DFT results

Formula	Symmetry	Case	Theory	Electron effective mass m* [m0]
MgZn2Cl6	No. 12	(001) in-plane biaxial strain of -2.25%, no out-of-plane cell relaxation	rVV10	0.40
HgGeS	No. 31	-	r2SCAN	0.21